Crystal, Symmetry, System, Functional, Distance between the Mo-Mo neighbours that the load stretches most (at 0% shear strain) [Å], Distance between the Mo-Mo neighbours that the load stretches most (at 1.4% shear strain) [Å], Distance between the Mo-Mo neighbours that the load stretches most (at 3.5% shear strain) [Å], Distance between the Mo-Mo neighbours that the load stretches most (at 7% shear strain) [Å], Distance between the Mo-Mo neighbours that the load stretches most (at 10.5% shear strain) [Å], Distance between the Mo-Mo neighbours that the load stretches most (at 14% shear strain) [Å]
cubic molybdenum (Mo), "Im-3m, cubic", fully relaxed (123)[-1-11] shear deformation, r²SCAN, 3.151, 3.169, 3.196, 3.245, 3.298, 3.353